Simulation summary

| formula | space group | case | functional | computed band gap [eV] | observed |
|---|---|---|---|---|---|
| Al1 F5 Tl2 | P4/mmm | - | HSE06 | 4.23 | - |
| beryllium telluride | R3m | - | r²SCAN | 2.58 | BeTe (F-43m): band gap = 2.8 eV |
| Mg1 Na1 Sb1 | P4/nmm | - | evGW0 | 2.16 | - |
| K4 Mg1 O12 Te3 | P1 | - | HSE06 | 3.03 | - |
| As1 Te1 Th1 | P4/nmm | - | r2SCAN+rVV10 | 0.00 | - |
| disodium peroxide | P-62m | - | HSE06 | 3.98 | - |
| titanium(IV) oxide | Pbcn | start: r²SCAN | GW (G0W0@r2SCAN) | 3.64 | TiO2 (tetragonal): band gap = 3.05 eV |
| As1 K1 Ni1 O4 | R-3 | - | r²SCAN | 3.08 | - |
| Kurrol's salt (sodium metaphosphate) | P21/c | - | DD-r2SCANH | 9.98 | - |
| As1 Cl6 Rb1 | R-3m | - | HSE06 | 1.67 | - |
| chalcopyrite silver aluminum ditelluride | - | - | DD-RSH-CAM with spin-orbit coupling | 2.34 | band gap = 2.27 eV |
| CuBeBSe3 | C222 | no spin | HSE06 | 2.08 | - |
| Hf3 S4 Se2 | P3m1 | - | HSE06 | 1.38 | - |
| RbZnAuSe2 | Cmme | - | HSEsol | 2.38 | - |
| rhombohedral BaTiO3 | R3m | - | HSE06 | 3.96 | BaTiO3 (tetragonal perovskite): band gap = 3.2 eV (approximate value) |
| B4 Li1 Se3 | R-3 | - | HSE06 | 1.41 | - |
| Co7 Fe5 Si8 | Pm | - | r²SCAN | 0.00 | - |
| K1 Pt2 Te3 | R-3m | - | r²SCAN | 0.65 | - |
| NiOs2Ir2 | I4/mmm | - | r²SCAN | 0.00 | - |
| Ca1 F5 Fe1 | C2/c | - | r2SCAN+U+rVV10 | 3.65 | - |
| Mn2 Mo1 N4 Na2 | I-42m | - | HSE06 | 1.88 | - |
| Ce1 S7 Sr3 | Imm2 | - | HSE06 | 1.97 | - |
| Ca1 Cu2 O4 Sr1 | P4/mmm | - | HSE06 | 2.28 | - |
| C2A | Ima2 | - | DD-r2SCANH | 6.94 | - |